Calculated properties

r2SCAN ΔSCF on r2SCAN+rVV10 geometries run on clean C54-TiSi2(001), surface Ti atom (bonded to 8 Si, and to F of the adsorbate; 0.1 Å above the adsorbate-free surface's top heavy atom) beside adsorbed atomic F, θ = 0.64 nm⁻² (remark: its lab check passed, but had no case like this; the thin slab distorts; the surface is metastable, as it has a lower form) finished: ΔBE(Ti 2p3/2) vs. the substrate peak = 1.15 eV, initial-state component of the Ti 2p3/2 binding energy shift with respect to the substrate line = 1.38 eV, final-state contribution to the Ti 2p3/2 core-level shift relative to the substrate peak = -0.23 eV
rev-vdW-DF2 run on MoO2Cl2 adsorbed on bare RuAl(110), coverage 1.00 per nm², reacted: split into MoOCl2 (on Al and Ru) and O (on Al and Ru), 1 Mo-O bond opened (remark: the same calculation in r2SCAN+rVV10 missed its lab check; other products may be lower) finished: energy of reactive adsorption from the gas phase, negative for exothermic adsorption = -2.98 eV
HSE06 (partly with r2SCAN force constants) + T-matrix and Boltzmann transport run on β-Si3N4 (No. 176), substitutional Mn on the Si site (MnSi), q = -2, 5 unpaired e⁻, directional avg., excl. free-carrier scattering (remark: the same calculation in r2SCAN missed its lab check on dopants that give free carriers; the defect's scattering is probably a little low; leaves out scattering by the defect's spin or reorientation; may not be converged in the phonon mesh; this method makes the pure crystal's conductivity far too high) finished: phononic thermal conductivity at 300 K with 1 × 10¹⁷ defects per cubic centimeter = 203 W/mK, lattice thermal conductivity at 300 K for a defect concentration of 1 × 10¹⁸ cm⁻³ = 196 W/mK, κ_lat(300 K) at a defect concentration of 1×10¹⁹ cm⁻³ = 153 W/mK, κL at 300 K with 1 × 10²⁰ defects/cm³ = 73.8 W/mK
ωB97M-V//ωB97X-D3(BJ) run on gas-phase dissociation Mo(cod)(CO)3⁺ → Mo(CO)3⁺ + cod, cod: 1,5-cyclooctadiene (remark: not checked against measurements; far from the other functionals) finished: reaction energy for dissociation at 0 K = 3.43 eV
LC-ωPBE run on Ge dangling bond back-bonded to three O atoms near the GeO2/Ge(001) interface, 3.7 Å into the amorphous GeO2 from interface 2, total charge 0, reaction: Ge• + HCl → Ge-Cl + H (remark: one path at one site in one model; the released atom ends up bonded, not free; an end point may not be fully relaxed; not checked against measurements) finished: reaction energy at infinite separation of reactants and products = 0.91 eV
r2SCAN run on a-InGaZnO (In:Ga:Zn = 10:1:1), O atom (bonded to 4 In; 3.56 Å from the defect) at an O vacancy (charge 0; the missing O was bonded to 3 In; nearest metals In at 2.0 Å, In at 2.1 Å, In at 2.3 Å, In at 2.9 Å and Zn at 3.2 Å) (remark: such values missed their lab check; a learned potential made the glass; it may ionize in a larger cell) finished: ¹⁷O NMR quadrupolar coupling parameter C_Q = 1.36 MHz, EFG asymmetry parameter η = 0.12
HSE06 run on HfO2 (Pca21), As on O's site, on the 4a site with 3 Hf + 1 O neighbours at a mean 2.21 Å, with the pure elements as reservoirs (remark: an unsure finite-size correction; not checked against measurements) finished: E_form at the VBM (q = +5) = -3.46 eV
r2SCAN run on Cl-passivated Si(111) (one Cl per top-layer Si), recoil ejection of Cl from the surface, outermost Cl atom with 1 Cl-Si bond to the surface, recoil along the outward surface normal, 1.15 nm² cell, 0 K (remark: this method missed its lab check on differences between elements' cohesive energies) finished: single-point removal energy of neutral Cl with no geometry optimization = 4.02 eV
r2SCAN run on a-InGaZnO (In:Ga:Zn = 5:1:6), O atom (bonded to 1 In and 3 Zn; to 1 In and 2 Zn without the defect; 3.98 Å from the defect) at interstitial H (charge -1; as a hydroxyl; nearest metals Zn at 2.4 Å, Zn at 2.5 Å, In at 2.5 Å, Zn at 2.5 Å and In at 2.9 Å) (remark: such values missed their lab check; a learned potential made the glass; metals trap two of the electrons, and in HSE06 such forms are almost never as stable as charge +1; includes a lasting rearrangement of the glass) finished: ¹⁷O NMR quadrupolar coupling parameter C_Q = 4.74 MHz, EFG asymmetry parameter η = 0.57
r2SCAN+rVV10 + transition-state theory with a kT/h prefactor run on Si dangling bond (three Si back-bonds) near the interface of SiO2 on Si0.75Ge0.25(001) coherently strained to Si, 0.8 Å into the Si0.75Ge0.25 from interface 2, total charge 0, reaction: Si-H + H′2 → Si-H′ + HH′ (remark: one path at one site in one model; the same calculation in HSE06 missed its lab check) finished: base-10 logarithm of the zero-point-corrected forward rate in s⁻¹ at 125 °C = -17.7, base-10 logarithm of the zero-point-corrected forward rate in s⁻¹ at 400 °C = -4.9, log10 of the reverse-reaction rate per second with zero-point vibrational energy correction, 125 °C = -17.7, log10 of the reverse-reaction rate per second with zero-point vibrational energy correction, 400 °C = -4.9
RPBE + transition-state theory with r2SCAN vibrations run on HfAl (No. 63), no deviation from stoichiometry (remark: the same calculation in r2SCAN missed its lab check on diffusion in compounds; a lower path may exist) finished: Ea of Hf net-transport diffusivity (not tracer) at 300 °C, ∥ c = 3.82 eV, log₁₀ of the c-axis Hf diffusivity for net mass transport (not the tracer diffusivity) in cm²/s at 100 °C = -52.7, log₁₀ of the c-axis Hf diffusivity for net mass transport (not the tracer diffusivity) in cm²/s at 300 °C = -34.7, log₁₀ of the c-axis Hf diffusivity for net mass transport (not the tracer diffusivity) in cm²/s at 400 °C = -29.7
ωB97X-D3(BJ) run on gaseous Rh(HCOO)(cod), cod: 1,5-cyclooctadiene finished: molecular dipole moment = 2.69 D